DFT results

According to r²SCAN, Ni substituting for Al at the coincidence interface of NiAl(110) with bcc Ta(110) (most stable site, one antisite atom per 0.70 nm², matched at 2:3 surface cells, rotated by 0°, Ta strained by 0.1% and 0.1%) (remark: an idealized interface, with no sites tried inside the Ta) has a d_min(Ni-Ni) from the antisite atom of 2.46 angstrom, a closest Ni-Ta contact of the antisite atom of 2.55 angstrom, a closest Ni-Al contact of the antisite atom of 2.80 angstrom, a Bader charge on the Ni antisite atom of -0.42 e, a Hirshfeld local moment of the Ni antisite of 0.00 Bohr magnetons and a Voronoi volume of the Ni antisite of 13.0 Å³.